compound & space group & system & method & result \\
\hline
ZrPd2O6(11-20) surface & P-31m & slab thickness = 7.6 Å & r2SCAN+D3(BJ) & calculated smallest direct gap 0.306 eV \\
aluminium (Al) & R-3m & (10-11) surface, slab thickness = 12.2 Å & vdW-DF-cx & electronic density of states near the Fermi level (within about 0.2 eV) 0.436 states/eV per atom \\
WSnS2Te2 & P1 & selenium-on-sulfur substitution (SeS) (site 1 of 4), 1 out of 8 & HISS & electronic density of states near the Fermi level (within about 0.4 eV) 0.172 states/eV per atom \\
Rb3Bi & - & (110) slab, approximately 10 Å thick, with K on the outermost Rb sites & DFT-PBEsol & electronic density of states near the Fermi level (within about 0.2 eV) 0.650 states/eV per atom \\